Computed values

regular Sn-Al bond with added 2 F near the interface of amorphous Al2O3 on SnO(001), within SnO, 0.7 Å from interface no. 1 by HSE06+D3(BJ) (remark: one site in one model; shallow levels aren't counted) → stable charge state for E_F from E_V to E_C in SnO 0.00 e